First-principles data

Calculations on an In atom (bonded to 6 O and 1 H; to 6 O without the defect; 2.25 Å from the defect) at an O vacancy holding one H (charge +1; as H on metal; the missing O was bonded to 1 In, 1 Ga and 2 Zn; nearest metals Ga at 2.0 Å, Zn at 2.2 Å, Zn at 2.4 Å, In at 3.0 Å and Ga at 3.1 Å) in a-InGaZnO4 with LAK on r2SCAN geometries (remark: such values missed their lab check, which had only other elements; a learned potential made the glass) yield a nuclear quadrupole interaction constant C_Q(¹¹⁵In) of 146 MHz.